We ran LDA on r²SCAN+rVV10 geometries on a Pca2_1 ZrO2 (001) slab in vacuum (6 cation layers) (polar axis c, 1×2 cell, with 2 × (OH⁻ added on the positive face and H⁺ added on the negative face), doped with 2 Nd for Zr and 1 O vacancy per 53 Å² cell, dopants in the outermost cation layer at the polarization's positive face) (remark: not checked against measurements; includes a lasting rearrangement of the host) and found that its Nd substitution energy, hexagonal Nd2O3 consumed and monoclinic ZrO2 produced is -0.557 eV per Nd.